Calculated properties

We ran r2SCAN on Li3CmS3 (space group R-3) and found that its Cm spin moment magnitude (with SOC) is 6.51 μ_B.